Simulation summary

* reaction Mo(NH2)Cp2* → MoCp2(NH)* + H* on Mo/N-terminated β-Mo2N(001): harmonic transition-state theory on optB88-vdW//rev-vdW-DF2 (remark: the same calculation in rev-vdW-DF2 missed its lab check on barriers) log10 of the forward rate constant in s⁻¹ (200 °C) 2.4, log10 of the forward rate constant in s⁻¹ (300 °C) 4.3, log10 of the forward rate constant in s⁻¹ (400 °C) 5.6
* the reaction CH2C(CH)C(CH2)CH2* → CH2C(C)C(CH2)CH2* + H* on Al-terminated RuAl(100): harmonic transition-state theory on rev-vdW-DF2 (remark: this method missed its lab check on barriers) log10 of the forward rate constant in s⁻¹ (200 °C) 0.3, log10 of the forward rate constant in s⁻¹ (300 °C) 2.6, log10 of the forward rate constant in s⁻¹ (400 °C) 4.2, log10 of the backward rate constant in s⁻¹ (300 °C, per site at unit coverages) 6.9
* reaction Ir(Cp)* + H* → Ir* + CpH* on Ir(111): harmonic transition-state theory on rev-vdW-DF2 (remark: this method missed its lab check on barriers; the saddle is only one stage's, and another may be higher; DFT didn't follow the whole path) log10 of the forward rate constant in s⁻¹ (200 °C, per site at unit coverages) -14.8, log10 of the forward rate constant in s⁻¹ (300 °C, per site at unit coverages) -10.2, log10 of the forward rate constant in s⁻¹ (400 °C, per site at unit coverages) -6.9, log10 of the backward rate constant in s⁻¹ (300 °C, per site at unit coverages) 0.8
* dissociation of HCO* into CH* and O* on N-terminated ε-TaN(10-11): harmonic transition-state theory on rev-vdW-DF2 (remark: this method missed its lab check on barriers) log10 of the forward rate constant in s⁻¹ (200 °C) 1.5, log10 of the forward rate constant in s⁻¹ (300 °C) 3.5, log10 of the forward rate constant in s⁻¹ (400 °C) 5.0, log10 of the backward rate constant in s⁻¹ (300 °C, per site at unit coverages) -9.7
* dissociation of adsorbed MoI into adsorbed Mo and I on Mo(110) with 14.3 preadsorbed Si atoms per nm², surface cell area 1.12 nm²: harmonic transition-state theory on r2SCAN+rVV10//rev-vdW-DF2 (remark: the same calculation in rev-vdW-DF2 missed its lab check on clean surfaces' barriers; the surface itself rearranges; an adsorbed state may be short-lived; the layer rearranges into a higher form than its reference, and a lower one may exist) log10 of the forward rate constant in s⁻¹ (200 °C) 9.6, log10 of the forward rate constant in s⁻¹ (300 °C) 10.1, log10 of the forward rate constant in s⁻¹ (400 °C) 10.4
* the reaction Ti(N(CH3)2)2Cl* → Ti(N(CH3)2)2* + Cl* on Al-terminated Al3Ti(110): harmonic transition-state theory on RPBE//rev-vdW-DF2 log10 of the forward rate constant in s⁻¹ (200 °C) 8.9, log10 of the forward rate constant in s⁻¹ (300 °C) 9.6, log10 of the forward rate constant in s⁻¹ (400 °C) 10.1, log10 of the backward rate constant in s⁻¹ (300 °C, per site at unit coverages) 10.8
* reaction Ti(N(CH3)2)2* + H* → Ti(N(CH3)2)* + HN(CH3)2* on Si-terminated C54-TiSi2(111): harmonic transition-state theory on r2SCAN+rVV10//rev-vdW-DF2 (remark: the same calculation in rev-vdW-DF2 missed its lab check on barriers; the saddle is only one stage's, and another may be higher; DFT didn't follow the whole path) log10 of the forward rate constant in s⁻¹ (200 °C, per site at unit coverages) 3.0, log10 of the forward rate constant in s⁻¹ (300 °C, per site at unit coverages) 4.9, log10 of the forward rate constant in s⁻¹ (400 °C, per site at unit coverages) 6.3, log10 of the backward rate constant in s⁻¹ (300 °C, per site at unit coverages) 5.4
* the reaction Ti(N(CH3)2)2(NH2)* → Ti(N(CH3)2)2* + NH2* on N/Ti-terminated TiN(100): harmonic transition-state theory on r2SCAN+rVV10//rev-vdW-DF2 (remark: the same calculation in rev-vdW-DF2 missed its lab check on barriers) log10 of the forward rate constant in s⁻¹ (200 °C) -2.1, log10 of the forward rate constant in s⁻¹ (300 °C) 0.4, log10 of the forward rate constant in s⁻¹ (400 °C) 2.1, log10 of the backward rate constant in s⁻¹ (300 °C, per site at unit coverages) 8.2
* surface reaction N(CH3)2_ads → CH3NCH2_ads + H_ads on NiSi(111), Ni/Si termination: harmonic transition-state theory on r2SCAN+rVV10//rev-vdW-DF2 (remark: the same calculation in rev-vdW-DF2 missed its lab check on barriers) log10 of the forward rate constant in s⁻¹ (200 °C) 3.5, log10 of the forward rate constant in s⁻¹ (300 °C) 5.0, log10 of the forward rate constant in s⁻¹ (400 °C) 6.1, log10 of the backward rate constant in s⁻¹ (300 °C, per site at unit coverages) -0.7
* Rh–ring bond cleavage in adsorbed Rh(cyclo[CCHCHCHCH]) on Rh(111), giving Rh* and cyclo[CCHCHCHCH]*: harmonic transition-state theory on optB88-vdW//rev-vdW-DF2 (remark: the same calculation in rev-vdW-DF2 missed its lab check on barriers) log10 of the forward rate constant in s⁻¹ (200 °C) 3.6, log10 of the forward rate constant in s⁻¹ (300 °C) 5.2, log10 of the forward rate constant in s⁻¹ (400 °C) 6.4, log10 of the backward rate constant in s⁻¹ (300 °C, per site at unit coverages) 11.7
* the reaction Ru(chd)(CO)3* + O* → Ru(CO)3* + cyclo[CH(O)CH2CH2CHCHCH]* on Ru(10-15), chd: 1,3-cyclohexadiene: harmonic transition-state theory on optB88-vdW//rev-vdW-DF2 (remark: the same calculation in rev-vdW-DF2 missed its lab check on barriers; the barrier may be far too high, as the path may not begin at the reactant's lowest pose; only an estimate, as no saddle converged) log10 of the forward rate constant in s⁻¹ (200 °C, per site at unit coverages) -8.7, log10 of the forward rate constant in s⁻¹ (300 °C, per site at unit coverages) -4.4, log10 of the forward rate constant in s⁻¹ (400 °C, per site at unit coverages) -1.3, log10 of the backward rate constant in s⁻¹ (300 °C, per site at unit coverages) -10.1
* CHCNC* dissociation into CHC* and CN* on the Al/Ir-terminated IrAl(110) surface: harmonic transition-state theory on optB88-vdW//rev-vdW-DF2 (remark: the same calculation in rev-vdW-DF2 missed its lab check on barriers) log10 of the forward rate constant in s⁻¹ (200 °C) 11.1, log10 of the forward rate constant in s⁻¹ (300 °C) 11.5, log10 of the forward rate constant in s⁻¹ (400 °C) 11.9, log10 of the backward rate constant in s⁻¹ (300 °C, per site at unit coverages) 6.8